First-principles data

β-Si3N4(0001) surface with 6.0 NH2 and 6.0 NH groups per nm², C atom (in a molecule with no bond to the surface; bonded to 3 C and Ru; one of 2 alike) of intact adsorbed Ru(EtCp)2, θ = 0.67 nm⁻²
functional: PBEsol ΔSCF on r²SCAN+rVV10 geometries
remark: its lab check passed, but had no case like this
binding energy Eb of the carbon 1s level with respect to the vacuum level of the surface without adsorbates (calibrated to one measured line): 289.24 eV

Al2O3 (amorphous, bare surface), C atom (in C2H5S; bonded to 2 H, C and S) of reacted EtSH (split into C2H5S (on Al) and H (on O)), θ = 0.90 nm⁻²
functional: r²SCAN ΔSCF on r²SCAN+rVV10 geometries
remark: its lab check passed, but had no case like this; one small patch, and a learned potential made the glass; other products may be lower
binding energy Eb of the carbon 1s level with respect to the vacuum level of the surface without adsorbates (calibrated to one measured line): 290.34 eV